DFT results

Crystal, Case, Theory, Remark, Fermi contact coupling A_iso of ¹⁷O [MHz], Principal ¹⁷O HFCC (smallest in magnitude) [MHz], Principal ¹⁷O HFCC (middle in magnitude) [MHz], Oxygen-17 principal hyperfine parameter A of largest magnitude [MHz]
amorphous InGaZnO4 (cooled at 3 K/ps), "O atom (neighbours Ga at 1.85 Å (which has 4 O), Ga at 1.88 Å (3 O), In at 2.37 Å (6 O), In at 2.62 Å (6 O); 3.55 Å from the defect) at an O vacancy holding one H (charge 0; as H on metal; the missing O was bonded to 3 Ga; nearest metals Ga at 1.7 Å, Ga at 1.9 Å, Ga at 2.2 Å, Ga at 3.0 Å and Zn at 3.4 Å)", HSE06 on r2SCAN geometries, not checked against measurements; a learned potential made the glass; this form is never the stable one in HSE06, -46.2, -34.3, -34.8, -69.5
amorphous indium zinc oxide with an atomic In:Zn ratio of 1:3, "O atom (neighbours Zn at 1.88 Å (which has 3 O), Zn at 1.92 Å (4 O), Zn at 1.98 Å (4 O); 3.53 Å from the defect) at an O vacancy holding one H (charge 0; as H on metal; the missing O was bonded to 1 In and 3 Zn; nearest metals Zn at 1.6 Å, In at 2.1 Å, Zn at 2.1 Å, Zn at 2.1 Å and Zn at 3.1 Å)", r2SCAN, not checked against measurements; a learned potential made the glass; it may ionize in a larger cell; this form is never the stable one in HSE06, -30.5, -21.0, -21.2, -49.4
amorphous gallium zinc oxide with an atomic Ga:Zn ratio of 1:5, "O atom (neighbours Ga at 1.86 Å (which has 3 O), Ga at 1.90 Å (4 O), Zn at 2.07 Å (5 O), Zn at 2.46 Å (5 O); 2.83 Å from the defect) at an O vacancy holding one H (charge 0; as H on metal; the missing O was bonded to 1 Ga and 2 Zn; nearest metals Zn at 1.6 Å, Ga at 1.9 Å, Zn at 1.9 Å, Zn at 3.1 Å and Zn at 3.5 Å)", HSE06 on r2SCAN geometries, not checked against measurements; a learned potential made the glass; it may ionize in a larger cell; this form is never the stable one in HSE06, -66.1, -53.3, -53.5, -91.4
amorphous In-Ga-Zn-O (In:Ga:Zn = 2:1:3), "O atom (neighbours Zn at 1.99 Å (which has 4 O), Zn at 2.01 Å (4 O), In at 2.13 Å (6 O), In at 2.24 Å (5 O); 3.48 Å from the defect) at an O vacancy with one H 2.1 Å away (charge 0; as H on metal; the missing O was bonded to 2 In, 1 Ga and 1 Zn; the metals nearest to the vacant site are In at 1.7 Å, In at 1.8 Å, Ga at 2.5 Å, Zn at 2.6 Å and Zn at 3.2 Å)", LAK on r2SCAN geometries, not checked against measurements; a learned potential made the glass; this form is never the stable one in HSE06, -28.8, -19.6, -19.8, -46.9